According to hybrid DFT (HSE06), the Si-vacancy pair (Si(B)–V(N)) in zincblende BN (charge -1, spin 1/2, about C1 symmetry, nucleus: B with 4 N at 1.55 to 1.57 Å, 2.48 Å from the atom with the most spin) has an e²qQ/h for ¹¹B of -0.13 MHz, a ∫(ρ↑ − ρ↓) dV over the atom's Voronoi cell of 0.015 electrons, a s-orbital spin population in the atom's PAW sphere of 0.003 electrons and a l = 1 component of the spin population in the atom's PAW sphere of 0.010 electrons.